Calculated properties

When the gas-phase dissociative electron attachment e⁻ + Rh(allyl)2 → Rh(allyl) + allyl⁻ is calculated with PBE0-D3(BJ)//ωB97X-D3(BJ) (remark: not checked against measurements), the reaction threshold energy from thermochemistry at 0 K is 2.14 eV.

We ran CCSD(T)//ωB97X-D3(BJ) on the gas-phase dissociative electron attachment e⁻ + AlCl2 → AlCl⁻ + Cl (remark: not checked against measurements) and found that its reaction threshold energy from thermochemistry at 0 K is 2.81 eV.

We ran PBE0-D3(BJ)//ωB97X-D3(BJ) on the gas-phase dissociative ionization e⁻ + (CF3)2CHOH → CF3CH(CF2)OH + F⁺ + 2 e⁻ (parent molecule: hexafluoroisopropanol) and found that its reaction threshold energy from thermochemistry at 0 K is 22.59 eV.

When the gas-phase dissociative ionization e⁻ + CH2FCF2 → CH2=CF2 + F⁺ + 2 e⁻ (parent molecule: 1,1,2-trifluoroethyl radical) is calculated with CCSD(T)//ωB97X-D3(BJ) (remark: not checked against measurements), the reaction threshold energy from thermochemistry at 0 K is 19.23 eV.

We ran ωB97M-V//ωB97X-D3(BJ) on the gas-phase dissociative ionization e⁻ + Si(OH)(OMe)3 → Si(OMe)3⁺ + OH + 2 e⁻ (remark: not checked against measurements) and found that its reaction threshold energy from thermochemistry at 0 K is 11.89 eV.

We ran PBE0-D3(BJ)//ωB97X-D3(BJ) on the dissociative (e,2e) reaction of gas-phase RhH<sub>2</sub>F leading to neutral RhHF and the H⁺ ion (remark: not checked against measurements; a species has a lower, rearranged form) and found that its reaction threshold energy from thermochemistry at 0 K is 16.28 eV.

We ran CCSD(T)//ωB97X-D3(BJ) on the Fe(CO)<sub>2</sub>⁺ + Cl + 2e⁻ channel in electron ionization of gaseous FeCl(CO)<sub>2</sub> (remark: not checked against measurements; a ground state's spin is unsure) and found that its reaction threshold energy from thermochemistry at 0 K is 10.64 eV.

We ran ωB97M-V//ωB97X-D3(BJ) on dissociative electron capture by gaseous TaCl<sub>3</sub>(NH<sub>2</sub>) to give TaCl<sub>2</sub>(NH<sub>2</sub>)⁻ and atomic chlorine (remark: not checked against measurements; a ground state's spin is unsure) and found that its reaction threshold energy from thermochemistry at 0 K is 3.58 eV.

When dissociative electron ionisation of an isolated HF molecule into F⁺, neutral H and 2 outgoing electrons is calculated with PBE0-D3(BJ)//ωB97X-D3(BJ) (remark: not checked against measurements), the reaction threshold energy from thermochemistry at 0 K is 23.06 eV.

When the gas-phase dissociative ionization e⁻ + AlMe3(py) → AlMe3⁺ + pyridine + 2 e⁻ (py: pyridine) is calculated with PBE0-D3(BJ)//ωB97X-D3(BJ) (remark: not checked against measurements), the reaction threshold energy from thermochemistry at 0 K is 9.85 eV.

We ran CCSD(T)//ωB97X-D3(BJ) on the gas-phase dissociative electron attachment e⁻ + nPrNH2 → CH3CH2CHNH2 + H⁻ (parent molecule: propylamine) (remark: not checked against measurements) and found that its reaction threshold energy from thermochemistry at 0 K is 3.18 eV.

We ran ωB97M-V//ωB97X-D3(BJ) on the gas-phase DEA channel Si<sub>3</sub>Cl<sub>8</sub> + e⁻ → Si(SiCl<sub>3</sub>)Cl<sub>2</sub> + SiCl<sub>3</sub>⁻ (parent molecule: octachlorotrisilane) (remark: not checked against measurements) and found that its reaction threshold energy from thermochemistry at 0 K is 0.22 eV.